{"compound": "Li2Ba2BiSb", "space_group": "Imma", "system": "-2% biaxial strain in the (001) plane", "method": "r²SCAN", "energy relative to the unstrained cell [meV/atom]": 5.465, "mean in-plane stress, positive in tension [GPa]": -1.304}
{"compound": "Ti3Pd2PtGe2Si", "space_group": "Amm2", "system": "+3% uniaxial deformation along [001]", "method": "PET-OMat-S (machine-learned potential)", "energy relative to the unstrained cell [meV/atom]": 6.406, "uniaxial stress, positive in tension [GPa]": 4.443}
{"compound": "KBrCl6", "space_group": "C2/m", "system": "under +4.5% shear between [100] and [010]", "method": "PET-MAD-S 1.6 (machine-learned potential)", "energy relative to the unstrained cell [meV/atom]": 0.615, "shear stress [GPa]": 0.133}
{"compound": "B2NSb", "system": "sheet, +2.25% biaxial strain in its plane", "method": "LAK", "energy relative to the unstrained cell [meV/atom]": 10.86, "mean in-plane stress, positive in tension [N/m]": 2.316}
{"compound": "Al7Sb5As2", "space_group": "R3m", "system": "under biaxial strain of -1% in the (0001) plane", "method": "PET-OMAD-S (machine-learned potential)", "energy relative to the unstrained cell [meV/atom]": 1.954, "mean in-plane stress, positive in tension [GPa]": -1.152}
{"compound": "ordered In0.5Ga0.5P", "space_group": "P3m1", "system": "under biaxial strain of -0.75% in the (0001) plane", "method": "PET-OMat-S (machine-learned potential)", "energy relative to the unstrained cell [meV/atom]": 1.333, "mean in-plane stress, positive in tension [GPa]": -1.173}
{"compound": "ordered In0.2Ga0.2Al0.6Sb", "space_group": "Cm", "system": "biaxially strained by +1.6% in the (001) plane, cell otherwise fixed", "method": "GAM", "energy relative to the unstrained cell [meV/atom]": 4.370, "mean in-plane stress, positive in tension [GPa]": 1.410}
{"compound": "TiS3 (titanium trisulfide)", "space_group": "P2_1/m", "system": "under +5.4% shear between [100] and [010]", "method": "PET-OMat-S+D3(BJ) (machine-learned potential)", "energy relative to the unstrained cell [meV/atom]": 5.365, "shear stress [GPa]": 1.780}
{"compound": "MgHg4S2Se3", "space_group": "R3m", "system": "-0.75% biaxial strain in the (0001) plane", "method": "SevenNet-0 (machine-learned potential)", "energy relative to the unstrained cell [meV/atom]": 0.695, "mean in-plane stress, positive in tension [GPa]": -0.526}
{"compound": "MoO3 (molybdenum(VI) oxide)", "space_group": "Cmcm", "system": "-0.5% uniaxial deformation along [010]", "method": "r²SCAN+rVV10", "energy relative to the unstrained cell [meV/atom]": 0.130, "uniaxial stress, positive in tension [GPa]": -0.216}
{"compound": "RbKSrCr2O8", "space_group": "R3m", "system": "biaxially strained by +4.5% in the (0001) plane, cell otherwise fixed", "method": "SevenNet-0 (machine-learned potential)", "energy relative to the unstrained cell [meV/atom]": 13.53, "mean in-plane stress, positive in tension [GPa]": 2.630}
{"compound": "ordered PbS0.2Te0.8", "space_group": "R-3m", "system": "biaxially strained by +2.25% in the (11-20) plane, cell otherwise fixed", "method": "GFN1-xTB (tight binding)", "energy relative to the unstrained cell [meV/atom]": 20.16, "mean in-plane stress, positive in tension [GPa]": 4.764}
{"compound": "NbAs (niobium arsenide)", "space_group": "I4_1md", "system": "-0.75% uniaxial deformation along [110]", "method": "r²SCAN", "energy relative to the unstrained cell [meV/atom]": 1.085, "uniaxial stress, positive in tension [GPa]": -2.611}
{"compound": "AgCuCdSiTe4", "space_group": "I-4", "system": "-0.8% biaxial strain in the (001) plane", "method": "r²SCAN", "energy relative to the unstrained cell [meV/atom]": 0.669, "mean in-plane stress, positive in tension [GPa]": -0.442}
{"compound": "Hf3Ni3Ge2Si", "space_group": "P-62m", "system": "under biaxial strain of +3.6% in the (10-10) plane", "method": "r²SCAN", "remark": "doubtful", "energy relative to the unstrained cell [meV/atom]": 29.58}
{"compound": "Cu7Sn3", "space_group": "C2/m", "system": "-1.5% uniaxial deformation along [001]", "method": "r²SCAN", "remark": "doubtful: the k-mesh, or the interpolation on it, may be too coarse", "energy relative to the unstrained cell [meV/atom]": 0.695, "uniaxial stress, positive in tension [GPa]": -1.253}